Calculations on HfMgO3 (10-11) [R-3, rhombohedral] (d_slab = 13.1 Å) with DFT-HSE06 yield an IP of 7.31 eV. Calculations on a 2D form of MoTe2 [P-6m2, hexagonal] (2-layer) with DFT (LDA) yield an IP of 5.08 eV. Experiment gives MoTe2 (P63/mmc) an ionisation energy of 4.9 eV ((0001) face, photoemission). Calculations on CuBaAs (110) [I4_1md, tetragonal] (d_slab = 7.8 Å) with DFT-PBEsol yield an IP of 3.37 eV. With WC, we obtain for Al2CS (110) [I-42d, tetragonal] (d_slab = 5.3 Å) an IP of 5.15 eV. Calculations on PdSrF6 (11-20) [R-3m, rhombohedral] (d_slab = 7.3 Å) with DFT-HSE06 yield an IP of 10.31 eV. With DFT-HSE06, we obtain for the (001) surface of TlHgCl3 [Pnma] (13.9 Å film) an IP of 6.95 eV. Calculations on Si3Ge2Sn (100) [I-4m2, tetragonal] (H-capped slab of thickness 6.0 Å) with WC yield an IP of 4.39 eV. Calculations on the (11-20) surface of NiAs-type BaO [P63/mmc] (7.5 Å film) with DFT-r2SCAN yield an IP of 1.86 eV. When BaO (Fm-3m) is measured, the ionisation energy is 5 eV (photoemission threshold).